Crystal; Space group; Theory; E_form [eV per atom]
Ge3Sb4; P2_1/m; r²SCAN+rVV10; 0.03
Ru3H; P6_322; r2SCAN; 0.08
MgVCrCuZnSn; C2/m; r2SCAN; -0.06
MnZrO3; P63cm; r²SCAN+U; -3.08
ScGe3N5; P2_1/m; r2SCAN; -0.55
RhVO4; P2/c; r2SCAN; -1.82
TmTe; P6_3/mmc; r2SCAN; -1.43
H4Si9O16; I-4; r²SCAN+rVV10; -2.48
MgAl2GeO6; P21/c; r2SCAN; -2.81
MnPdPt; P4/mmm; r2SCAN; -0.53
Co12Ni10GeB6; Fm-3m; r2SCAN; -0.09
BaZrNbSe5; P-1; r2SCAN; -1.53
Cr2SiBi; P-1; r²SCAN+rVV10; -0.07
Gd2FeCrO6 double perovskite; -; r²SCAN+U; -2.98
Mn2IrCuSb2; I-42d; r2SCAN; -0.28
Y5N4; I4/mmm; r2SCAN; -1.70
FeIn2AlO6; Pmmn; r²SCAN+U; -2.22
Cr2ZnGe; C2/m; r2SCAN; 0.18
NaPd2Al; Fm-3m; r2SCAN; -0.45
MgMnSn; P4/nmm; r2SCAN; -0.17
SiP2N4S; P-1; r²SCAN+rVV10; -0.64
Sc3ZrCo3Pd4Sn4; R3m; r2SCAN; -0.65
Zn3MoO6; P-421m; r2SCAN; -1.79
Zr9CoPd8CuPb9; I-4m2; r2SCAN; -0.52